r2SCAN meta-GGA predicts that La2IrAgZn [P2_1/m, No. 11] has an Ir–Zn nearest-neighbor distance of 2.54 Å, an Ag–Zn nearest-neighbor distance of 2.70 Å and a La–Ir nearest-neighbor distance of 2.87 Å.
r2SCAN meta-GGA gives C15 NaPt2 an abs. cross section per particle volume (small sphere in water, 400–700 nm) of 16 μm²/μm³ and an abs. cross section per particle volume (small sphere in water, 700–1350 nm) of 3.6 μm²/μm³.
r2SCAN meta-GGA gives Hf2InSb3 [P-4m2, No. 115] a Re εr at 633 nm wavelength of 9.6 and an imaginary dielectric function ε2(633 nm) of 14.
r²SCAN+rVV10 gives BaPdZnSb2 [P4/nmm, No. 129] a formation energy per atom of -0.78 eV atom⁻¹.
r²SCAN+U gives MnRhGeO6 [P4_2nm, No. 102] a Curie point of 145 K, a mean-field transition temperature TMF of 233 K, a θCW of -145 K, a bandwidth of the spin-wave dispersion of 138 meV, a spin-wave stiffness of 239 meV Å² and an exchange stiffness of 2.2 pJ/m.
HSE06 hybrid DFT predicts that orthorhombic NdNiO3 (remark: 4f moments left out) has a highest Ni on-site moment magnitude within atom-centered spheres of 1.18 Bohr magnetons. Experimentally, NdNiO3 (Pnma) has an ordered moment of 0.9 μB (perovskite, for Ni, approximate value, polarized neutron diffraction).
r²SCAN+rVV10 gives CsPbI2Cl [P4/mmm, No. 123] a mean atoms-in-molecules (AIM) charge on Cs of 0.88 e, a mean atoms-in-molecules (AIM) charge on Pb of 1.12 e, a mean atoms-in-molecules (AIM) charge on I of -0.63 e and a mean atoms-in-molecules (AIM) charge on Cl of -0.74 e.
r2SCAN meta-GGA gives Sr3Mg3In8 [Immm, No. 71] an ε2 at 0.5 eV excluding the intraband (Drude) term of 49, an ε2 at 0.75 eV excluding the intraband (Drude) term of 34, an ε2 at 1 eV excluding the intraband (Drude) term of 33, an ε2 at 1.25 eV excluding the intraband (Drude) term of 38, an ε2 at 1.5 eV excluding the intraband (Drude) term of 31 and an ε2 at 2 eV excluding the intraband (Drude) term of 29.